FeYSi (#129) by DFT (PBE) -> magnetic moment per atom 0.0 μB per atom
Na2CoS2 (Ibam, #72) by HSE06 hybrid DFT -> magnetic moment per atom 0.0 μB per atom